Ag3PtCa4 (Pm) was studied in r²SCAN, where its calcium 3d density of states at the Fermi energy per eV per calcium atom equals 0.39, its platinum 5d density of states at the Fermi energy per eV per platinum atom equals 0.12 and its silver 4d density of states at the Fermi energy per eV per silver atom equals 0.023. Within r²SCAN, AlZnAuCu2 (P21/m) is found to have a copper 3d density of states at the Fermi energy per eV per copper atom of 0.10, a gold 5d density of states at the Fermi energy per eV per gold atom of 0.074, a zinc 3d density of states at the Fermi energy per eV per zinc atom of 0.008 and an aluminum 3p density of states at the Fermi energy per eV per aluminum atom of 0.45. Within r²SCAN, Fe2Mn (Cmcm) is found to have a manganese 3d density of states at the Fermi energy per eV per manganese atom of 0.17 and an iron 3d density of states at the Fermi energy per eV per iron atom of 0.25. Within r²SCAN, HfZrIr4Zn2 (P4/mmm) is found to have a hafnium 5d density of states at the Fermi energy per eV per hafnium atom of 0.054, a zirconium 4d density of states at the Fermi energy per eV per zirconium atom of 0.064, an iridium 5d density of states at the Fermi energy per eV per iridium atom of 0.099 and a zinc 3d density of states at the Fermi energy per eV per zinc atom of 0.002. Pd4Ba2GeAs3 (P-4m2) was studied in r²SCAN, where its barium 5d density of states at the Fermi energy per eV per barium atom equals 0.45, its palladium 4d density of states at the Fermi energy per eV per palladium atom equals 0.43, its germanium 4s density of states at the Fermi energy per eV per germanium atom equals 0.10, its germanium 4p density of states at the Fermi energy per eV per germanium atom equals 0.45, its arsenic 4s density of states at the Fermi energy per eV per arsenic atom equals 0.043 and its arsenic 4p density of states at the Fermi energy per eV per arsenic atom equals 0.66. Ru2Y2Ge (C2/c) was studied in r²SCAN, where its yttrium 4d density of states at the Fermi energy per eV per yttrium atom equals 0.17, its ruthenium 4d density of states at the Fermi energy per eV per ruthenium atom equals 0.17, its germanium 4s density of states at the Fermi energy per eV per germanium atom equals 0.021 and its germanium 4p density of states at the Fermi energy per eV per germanium atom equals 0.15. La2AgSn (P21/m) was studied in r²SCAN, where its lanthanum 5d density of states at the Fermi energy per eV per lanthanum atom equals 0.66, its lanthanum 4f density of states at the Fermi energy per eV per lanthanum atom equals 0.061, its silver 4d density of states at the Fermi energy per eV per silver atom equals 0.029, its tin 5s density of states at the Fermi energy per eV per tin atom equals 0.015 and its tin 5p density of states at the Fermi energy per eV per tin atom equals 0.22. Y5InGa2 (I4/mcm) was studied in r²SCAN, where its yttrium 4d density of states at the Fermi energy per eV per yttrium atom equals 0.74, its indium 5s density of states at the Fermi energy per eV per indium atom equals 0.007, its indium 5p density of states at the Fermi energy per eV per indium atom equals 0.12, its gallium 4s density of states at the Fermi energy per eV per gallium atom equals 0.019 and its gallium 4p density of states at the Fermi energy per eV per gallium atom equals 0.26. Within r²SCAN+rVV10, ReCsH2Br8 (C2/m) is found to have a rhenium 5d density of states at the Fermi energy per eV per rhenium atom of 1.40, a hydrogen 1s density of states at the Fermi energy per eV per hydrogen atom of 0.002 and a bromine 4p density of states at the Fermi energy per eV per bromine atom of 0.23. ZnCo2La (R3m) was studied in r²SCAN, where its lanthanum 5d density of states at the Fermi energy per eV per lanthanum atom equals 0.94, its lanthanum 4f density of states at the Fermi energy per eV per lanthanum atom equals 0.081, its cobalt 3d density of states at the Fermi energy per eV per cobalt atom equals 0.31 and its zinc 3d density of states at the Fermi energy per eV per zinc atom equals 0.012. Within r²SCAN, AlAgCuMg (F-43m) is found to have a copper 3d density of states at the Fermi energy per eV per copper atom of 0.054, a silver 4d density of states at the Fermi energy per eV per silver atom of 0.038 and an aluminum 3p density of states at the Fermi energy per eV per aluminum atom of 0.40. CuIr2YB (P4/mmm) was studied in r²SCAN, where its yttrium 4d density of states at the Fermi energy per eV per yttrium atom equals 0.090, its iridium 5d density of states at the Fermi energy per eV per iridium atom equals 0.15, its copper 3d density of states at the Fermi energy per eV per copper atom equals 0.046 and its boron 2p density of states at the Fermi energy per eV per boron atom equals 0.10. Ca2ZnAl (Amm2) was studied in r²SCAN, where its calcium 3d density of states at the Fermi energy per eV per calcium atom equals 0.50, its zinc 3d density of states at the Fermi energy per eV per zinc atom equals 0.006 and its aluminum 3p density of states at the Fermi energy per eV per aluminum atom equals 0.71. Within r²SCAN, SrNi3Ir2 (Cmcm) is found to have a strontium 4d density of states at the Fermi energy per eV per strontium atom of 0.16, a nickel 3d density of states at the Fermi energy per eV per nickel atom of 0.88 and an iridium 5d density of states at the Fermi energy per eV per iridium atom of 1.08. Pt4Ba3Sb4 (Immm) was studied in r²SCAN+rVV10, where its barium 5d density of states at the Fermi energy per eV per barium atom equals 0.21, its platinum 5d density of states at the Fermi energy per eV per platinum atom equals 0.27, its antimony 5s density of states at the Fermi energy per eV per antimony atom equals 0.033 and its antimony 5p density of states at the Fermi energy per eV per antimony atom equals 0.35. Within r²SCAN, SrAg2InSn (Imm2) is found to have a strontium 4d density of states at the Fermi energy per eV per strontium atom of 0.52, a silver 4d density of states at the Fermi energy per eV per silver atom of 0.047, an indium 5s density of states at the Fermi energy per eV per indium atom of 0.063, an indium 5p density of states at the Fermi energy per eV per indium atom of 0.34, a tin 5s density of states at the Fermi energy per eV per tin atom of 0.035 and a tin 5p density of states at the Fermi energy per eV per tin atom of 0.51.